zinc-blende InP [F-43m], N on P's site next to a vacancy of P, charge +1, C1 symmetry by HSE06 at r2SCAN's lattice (remark: the structure may be metastable in r2SCAN) → d$_{min}$(N–In) at the defect (64-atom host supercell, 1 k-point) 2.157 Å